First-principles data

Formula; System; Method; Remark; Result
bismuth at the coincidence-lattice interface of copper (111) with the aluminum-terminated (0001) face of α-phase Al2O3; most energetically favourable site, 1 impurity atom per 0.72 nm², cell matching 13:4, misorientation 13.9°, strain on Al2O3 -4.2%/-4.2%; r2SCAN; an idealized interface, with no sites tried inside the Al2O3; "nearest Cu neighbour distance from the Bi solute 2.69 Å; nearest O neighbour distance from the Bi solute 3.27 Å; nearest Al neighbour distance from the Bi solute 3.46 Å; Bi solute charge from Bader analysis 0.29 e; Bi solute Voronoi volume 16.5 Å^3"
Bi at the Σ5 (210)[001] symmetric tilt grain boundary in fcc Cu; most stable site, one solute atom per 0.86 nm²; r2SCAN; -; "nearest Cu neighbour distance from the Bi solute 2.74 Å; Bi solute charge from Bader analysis 0.17 e; Bi solute Voronoi volume 15.4 Å^3"